Task: estimate the r2SCAN+rVV10 result for RbLiMoO4 (Cc).
Answer: shear modulus 14 GPa and Young's modulus 36 GPa

Q: What does DFT (r2SCAN) give for Nd3Ga5SiO14 (P3)?
A: The lattice thermal conductivity along a at 300 K by the Boltzmann equation in r2SCAN is 0.93 W/(m K), the lattice thermal conductivity along b at 300 K by the Boltzmann equation in r2SCAN is 0.93 W/(m K), the lattice thermal conductivity along c at 300 K by the Boltzmann equation in r2SCAN is 1.33 W/(m K), the free path beyond which half of the heat is carried at 300 K by the Boltzmann equation in r2SCAN is 0.9 nm, the mean lattice thermal conductivity with one isotope of each element at 300 K by the Boltzmann equation in r2SCAN is 1.06 W/(m K) and the share of the heat-carrying phonons' scattering that is by four-phonon collisions at 300 K by the Boltzmann equation in r2SCAN is 28.9 %.

Q: What does r2SCAN+rVV10 give for the (10-11) surface plane of Bi2AsSe (R-3m)?
A: The work function is 4.35 eV.

Task: estimate the r2SCAN+U result for LiCrGe2O6 (C2/c).
Answer: calculated least direct gap 3.20 eV

Task: estimate the DFT (PBEsol) result for V2AlB6 (P6/mmm).
Answer: magnetic moment 0.00 μB per atom

Task: estimate the Boltzmann equation in r2SCAN+U result for LiVOF3 (P21) (remark: without scattering by spins).
Answer: ratio of the best direction's lattice thermal conductivity to the worst's at 300 K by the Boltzmann equation in r2SCAN+U 2.12, lattice thermal conductivity in its worst direction at 300 K by the Boltzmann equation in r2SCAN+U 1.79 W/(m K), mean lattice thermal conductivity at 300 K by the Boltzmann equation in r2SCAN+U 3.07 W/(m K) and mean lattice thermal conductivity in r2SCAN+U at 300 K in grains of 50 nm 2.3 W/(m K)

Task: estimate the Meep, on r2SCAN+U with the gap of HSE06 result for CuMnVO4 (Cmcm).
Answer: wire-grid extinction ratio at 248 nm 22.4 dB and wire-grid transmittance at 248 nm 50 %

Task: estimate the r2SCAN+U result for KNa2BaFeTi3Si4O18 (P1).
Answer: shear modulus 50 GPa and Young's modulus 127 GPa

Q: What does r2SCAN with the gap of HSE06, with independent particles give for P2Te2O9 (Cc)?
A: The film's extinction coefficient k at 532 nm is 0.00 and the film's refractive index n at 532 nm is 1.93.

Task: estimate the hybrid DFT (HSE06) result for Ba2ZnN2 (I4/mmm).
Answer: calculated band gap 1.34 eV

Task: estimate the DD-r2SCANH result for orthorhombic BeSiN2.
Answer: calculated band gap 7.54 eV

Task: estimate the DFT (r2SCAN) result for Nb3C2 (R-3m) (spin-orbit: if heavy).
Answer: resistivity at 300 K of a square wire 8 nm wide in r2SCAN, with any correction for spin-orbit coupling 28.8 μΩ cm